{"compound": "Ti₄VGe₃", "space_group": "No. 140", "method": "r²SCAN", "electrons per atom (filled shells, Ti 3d)": 3.0, "band centre from the Fermi level (filled shells, Ti 3d) [eV]": -1.57, "electrons per atom (filled shells, V 3d)": 3.9, "band centre from the Fermi level (filled shells, V 3d) [eV]": -1.61, "electrons per atom (filled shells, Ge 4s)": 1.4, "band centre from the Fermi level (filled shells, Ge 4s) [eV]": -9.24}
{"compound": "Cs₂ZnSiO₄", "space_group": "No. 36", "method": "r²SCAN", "electrons per atom (filled shells, Cs 5p)": 5.9, "band centre from the valence band top (filled shells, Cs 5p) [eV]": -7.03, "electrons per atom (filled shells, Zn 3d)": 9.9, "band centre from the valence band top (filled shells, Zn 3d) [eV]": -4.35, "electrons per atom (filled shells, Si 3p)": 0.9, "band centre from the valence band top (filled shells, Si 3p) [eV]": -3.58}
{"compound": "Tl2ZrBr4Cl2", "space_group": "C2/m", "method": "r²SCAN+rVV10", "electrons per atom (filled shells, Cl 3p)": 5.4, "band centre from the valence band top (filled shells, Cl 3p) [eV]": -1.88}
{"compound": "Y₅BTe₂", "space_group": "No. 55", "method": "r²SCAN+rVV10", "electrons per atom (filled shells, Y 4d)": 2.1, "band centre from the Fermi level (filled shells, Y 4d) [eV]": -1.83, "electrons per atom (filled shells, B 2p)": 2.6, "band centre from the Fermi level (filled shells, B 2p) [eV]": -1.38, "electrons per atom (filled shells, Te 5s)": 1.6, "band centre from the Fermi level (filled shells, Te 5s) [eV]": -12.59}
{"compound": "CsAcHgS₃", "space_group": "No. 11", "method": "r²SCAN+rVV10", "electrons per atom (filled shells, Cs 5p)": 6.0, "band centre from the valence band top (filled shells, Cs 5p) [eV]": -7.37, "electrons per atom (filled shells, Hg 5d)": 9.9, "band centre from the valence band top (filled shells, Hg 5d) [eV]": -6.19, "electrons per atom (filled shells, Ac 6d)": 1.8, "electrons per atom (filled shells, Ac 5f)": 0.5}
{"compound": "BaMnAsF", "space_group": "No. 129", "method": "r²SCAN", "electrons per atom (filled shells, As 4p)": 4.6, "band centre from the valence band top (filled shells, As 4p) [eV]": -2.27, "electrons per atom (filled shells, F 2p)": 5.7, "band centre from the valence band top (filled shells, F 2p) [eV]": -5.68}
{"compound": "Hf₄AlC₂S", "space_group": "No. 187", "method": "r²SCAN", "electrons per atom (filled shells, S 3p)": 4.6, "band centre from the Fermi level (filled shells, S 3p) [eV]": -5.48}
{"compound": "Sc₂FeAgC", "space_group": "No. 123", "method": "r²SCAN", "electrons per atom (filled shells, C 2p)": 3.6, "band centre from the Fermi level (filled shells, C 2p) [eV]": -3.39}
{"compound": "SrPd2SnAs", "space_group": "P4/nmm", "method": "r²SCAN", "electrons per atom (filled shells, Pd 4d)": 9.3, "band centre from the Fermi level (filled shells, Pd 4d) [eV]": -3.33, "electrons per atom (filled shells, Sn 5s)": 1.5, "band centre from the Fermi level (filled shells, Sn 5s) [eV]": -7.56, "electrons per atom (filled shells, Sn 5p)": 3.0, "band centre from the Fermi level (filled shells, Sn 5p) [eV]": -2.69}
{"compound": "Nb₂VB₂", "space_group": "No. 127", "method": "r²SCAN", "electrons per atom (filled shells, Nb 4d)": 4.1, "band centre from the Fermi level (filled shells, Nb 4d) [eV]": -2.65, "electrons per atom (filled shells, V 3d)": 3.8, "band centre from the Fermi level (filled shells, V 3d) [eV]": -1.54, "electrons per atom (filled shells, B 2p)": 2.5, "band centre from the Fermi level (filled shells, B 2p) [eV]": -3.33}
{"compound": "CaPdGa₁₁", "space_group": "No. 12", "method": "r²SCAN", "electrons per atom (filled shells, Pd 4d)": 9.2, "band centre from the Fermi level (filled shells, Pd 4d) [eV]": -3.99, "electrons per atom (filled shells, Ga 4s)": 1.2, "band centre from the Fermi level (filled shells, Ga 4s) [eV]": -5.78, "electrons per atom (filled shells, Ga 4p)": 2.0, "band centre from the Fermi level (filled shells, Ga 4p) [eV]": -4.16}
{"compound": "V₄CrSi₃", "space_group": "No. 140", "method": "r²SCAN", "electrons per atom (filled shells, V 3d)": 4.1, "band centre from the Fermi level (filled shells, V 3d) [eV]": -1.92, "electrons per atom (filled shells, Cr 3d)": 5.2, "band centre from the Fermi level (filled shells, Cr 3d) [eV]": -2.36, "electrons per atom (filled shells, Si 3p)": 3.0, "band centre from the Fermi level (filled shells, Si 3p) [eV]": -3.89}
{"compound": "K₂Co(SeO₄)₂·2H₂O", "space_group": "No. 2", "method": "r²SCAN+U", "electrons per atom (filled shells, K 3p)": 6.0, "band centre from the valence band top (filled shells, K 3p) [eV]": -11.31, "electrons per atom (filled shells, Co 3d)": 7.2, "band centre from the valence band top (filled shells, Co 3d) [eV]": -2.07, "electrons per atom (filled shells, H 1s)": 0.4, "band centre from the valence band top (filled shells, H 1s) [eV]": -7.45}
{"compound": "EuPt2Si2", "space_group": "I4/mmm", "method": "r²SCAN", "electrons per atom (filled shells, Eu 5d)": 1.9, "band centre from the Fermi level (filled shells, Eu 5d) [eV]": -3.69, "electrons per atom (filled shells, Eu 4f)": 6.7, "band centre from the Fermi level (filled shells, Eu 4f) [eV]": -0.42, "electrons per atom (filled shells, Pt 5d)": 9.0, "band centre from the Fermi level (filled shells, Pt 5d) [eV]": -4.21}
{"compound": "Sr₄MgGa₃", "space_group": "No. 25", "method": "r²SCAN", "electrons per atom (filled shells, Ga 4s)": 1.5, "band centre from the Fermi level (filled shells, Ga 4s) [eV]": -5.80, "electrons per atom (filled shells, Ga 4p)": 3.0, "band centre from the Fermi level (filled shells, Ga 4p) [eV]": -1.30}
{"compound": "Sc3CSb", "space_group": "Pm-3m", "method": "r²SCAN", "electrons per atom (filled shells, Sc 3d)": 1.9, "band centre from the Fermi level (filled shells, Sc 3d) [eV]": -2.61, "electrons per atom (filled shells, C 2p)": 3.5, "band centre from the Fermi level (filled shells, C 2p) [eV]": -3.14, "electrons per atom (filled shells, Sb 5s)": 1.5, "band centre from the Fermi level (filled shells, Sb 5s) [eV]": -10.58}
{"compound": "SrPd₄AlSn₂", "space_group": "No. 166", "method": "r²SCAN", "electrons per atom (filled shells, Sn 5p)": 2.9, "band centre from the Fermi level (filled shells, Sn 5p) [eV]": -3.10}
{"compound": "ZrPtZn₁₁", "space_group": "No. 12", "method": "r²SCAN", "electrons per atom (filled shells, Zr 4d)": 3.8, "band centre from the Fermi level (filled shells, Zr 4d) [eV]": -1.81, "electrons per atom (filled shells, Pt 5d)": 9.3, "band centre from the Fermi level (filled shells, Pt 5d) [eV]": -3.85, "electrons per atom (filled shells, Zn 3d)": 10, "band centre from the Fermi level (filled shells, Zn 3d) [eV]": -7.74}
{"compound": "ZrNi₄Al", "space_group": "No. 216", "method": "r²SCAN", "electrons per atom (filled shells, Zr 4d)": 3.2, "band centre from the Fermi level (filled shells, Zr 4d) [eV]": -3.10, "electrons per atom (filled shells, Ni 3d)": 8.8, "band centre from the Fermi level (filled shells, Ni 3d) [eV]": -2.28, "electrons per atom (filled shells, Al 3p)": 2.5, "band centre from the Fermi level (filled shells, Al 3p) [eV]": -3.88}
{"compound": "Sr₃CoTi₂O₉", "space_group": "No. 164", "method": "r²SCAN+U", "electrons per atom (filled shells, Co 3d)": 6.9, "band centre from the valence band top (filled shells, Co 3d) [eV]": -3.92, "electrons per atom (filled shells, Ti 3d)": 2.0, "band centre from the valence band top (filled shells, Ti 3d) [eV]": -3.43, "electrons per atom (filled shells, O 2p)": 5.1, "band centre from the valence band top (filled shells, O 2p) [eV]": -2.38}
{"compound": "SrGe₂F₁₁", "space_group": "No. 46", "method": "r²SCAN", "electrons per atom (filled shells, Ge 4s)": 0.5, "band centre from the valence band top (filled shells, Ge 4s) [eV]": -6.56, "electrons per atom (filled shells, Ge 4p)": 0.7, "band centre from the valence band top (filled shells, Ge 4p) [eV]": -3.69, "electrons per atom (filled shells, F 2p)": 5.5, "band centre from the valence band top (filled shells, F 2p) [eV]": -1.83}
{"compound": "bismuth ferrite", "space_group": "No. 15", "method": "r²SCAN+U", "electrons per atom (filled shells, Bi 6s)": 1.8, "band centre from the valence band top (filled shells, Bi 6s) [eV]": -8.31, "electrons per atom (filled shells, Bi 6p)": 1.3, "band centre from the valence band top (filled shells, Bi 6p) [eV]": -3.51, "electrons per atom (filled shells, Fe 3d)": 5.7, "band centre from the valence band top (filled shells, Fe 3d) [eV]": -5.57}
{"compound": "La₈PdAu₂", "space_group": "No. 12", "method": "r²SCAN", "electrons per atom (filled shells, Au 5d)": 9.4, "band centre from the Fermi level (filled shells, Au 5d) [eV]": -4.98}
{"compound": "C10H2F4", "space_group": "P21/c", "method": "r²SCAN+rVV10", "electrons per atom (filled shells, C 2p)": 2.6, "band centre from the valence band top (filled shells, C 2p) [eV]": -4.78, "electrons per atom (filled shells, H 1s)": 0.6, "band centre from the valence band top (filled shells, H 1s) [eV]": -7.64, "electrons per atom (filled shells, F 2p)": 5.2, "band centre from the valence band top (filled shells, F 2p) [eV]": -6.19}
{"compound": "KLiAl2Cl8", "space_group": "R-3", "method": "r²SCAN+rVV10", "electrons per atom (filled shells, K 3p)": 6.0, "band centre from the valence band top (filled shells, K 3p) [eV]": -11.41, "electrons per atom (filled shells, Al 3p)": 1.5, "electrons per atom (filled shells, Cl 3p)": 5.5, "band centre from the valence band top (filled shells, Cl 3p) [eV]": -1.29}
{"compound": "Ni₂TiSi", "space_group": "No. 194", "method": "r²SCAN", "electrons per atom (filled shells, Ni 3d)": 8.8, "band centre from the Fermi level (filled shells, Ni 3d) [eV]": -2.80, "electrons per atom (filled shells, Ti 3d)": 2.9, "band centre from the Fermi level (filled shells, Ti 3d) [eV]": -2.46, "electrons per atom (filled shells, Si 3p)": 3.2, "band centre from the Fermi level (filled shells, Si 3p) [eV]": -4.30}
{"compound": "MnCl₂·2H₂O", "space_group": "No. 12", "method": "r²SCAN+U+rVV10", "electrons per atom (filled shells, Cl 3p)": 5.6, "band centre from the valence band top (filled shells, Cl 3p) [eV]": -2.34}
{"compound": "C18H18N4O4", "space_group": "P-1", "method": "r²SCAN+rVV10", "electrons per atom (filled shells, N 2p)": 2.7, "band centre from the valence band top (filled shells, N 2p) [eV]": -4.48}
{"compound": "RbYHgTe3", "space_group": "Cmcm", "method": "r²SCAN+rVV10", "electrons per atom (filled shells, Rb 4p)": 6.0, "band centre from the valence band top (filled shells, Rb 4p) [eV]": -11.37, "electrons per atom (filled shells, Y 4d)": 1.9, "electrons per atom (filled shells, Hg 5d)": 9.9, "band centre from the valence band top (filled shells, Hg 5d) [eV]": -7.17, "electrons per atom (filled shells, Te 5s)": 1.8}
{"compound": "BiGa2AlO6", "space_group": "C2/c", "method": "r²SCAN", "electrons per atom (filled shells, Ga 4p)": 0.8, "band centre from the valence band top (filled shells, Ga 4p) [eV]": -3.61, "electrons per atom (filled shells, Al 3p)": 0.7, "band centre from the valence band top (filled shells, Al 3p) [eV]": -3.66, "electrons per atom (filled shells, O 2p)": 5.0, "band centre from the valence band top (filled shells, O 2p) [eV]": -2.54}
{"compound": "Co₂AuAl₃", "space_group": "No. 123", "method": "r²SCAN", "electrons per atom (filled shells, Co 3d)": 8.1, "band centre from the Fermi level (filled shells, Co 3d) [eV]": -2.04, "electrons per atom (filled shells, Au 5d)": 9.6, "band centre from the Fermi level (filled shells, Au 5d) [eV]": -6.14, "electrons per atom (filled shells, Al 3p)": 2.4, "band centre from the Fermi level (filled shells, Al 3p) [eV]": -4.59}
{"compound": "C7H7N3O3", "space_group": "Pmn21", "method": "r²SCAN+rVV10", "electrons per atom (filled shells, N 2p)": 2.6, "band centre from the valence band top (filled shells, N 2p) [eV]": -5.39}